Computed values

## Li5OBr3 in No. 71
DFT-r2SCAN results
remark: without LO-TO splitting
top zone-centre optical mode: 497 1/cm

## Li2TiO3 in No. 36
DFT-r2SCAN results
remark: without LO-TO splitting
top zone-centre optical mode: 825 1/cm

## Tc5ZnGa3Si6 in No. 8
DFT-r2SCAN results
remark: without LO-TO splitting
top zone-centre optical mode: 450 1/cm

## Ca2ScAsO6 in No. 148
DFT-HSE06 results
remark: without LO-TO splitting
top zone-centre optical mode: 821 1/cm

## TaO2(ClO2) in No. 5
r2SCAN+rVV10 results
remark: without LO-TO splitting
top zone-centre optical mode: 833 1/cm

## TlHgBr3 in No. 123
r2SCAN+rVV10 results
remark: without LO-TO splitting
top zone-centre optical mode: 190 1/cm

## Cs2KBiBr6 in P21/c
r2SCAN+rVV10 results
remark: without LO-TO splitting
top zone-centre optical mode: 163 1/cm

## Li3BO3 in No. 176
r2SCAN+rVV10 results
remark: without LO-TO splitting
top zone-centre optical mode: 1306 1/cm